Calculated properties

α-cristobalite SiO2(101) with OSiMe3 and OH coverages of 2.4 and 2.4 nm⁻², surface C atom (bonded to 3 H, and to C of the adsorbate; 0.3 Å below the adsorbate-free surface's top heavy atom) beside reacted benzaldehyde (turned into C8H9O (with CH3 from the slab, on Si)), coverage 0.61 per nm²; HSE06 ΔSCF on r2SCAN+rVV10 geometries (remark: its lab check passed, but had no case like this; one of several forms of this termination; other products may be lower); C 1s core-electron binding energy (CEBE) from the adsorbate-free substrate's vacuum level on a scale anchored to one measured line: 289.44 eV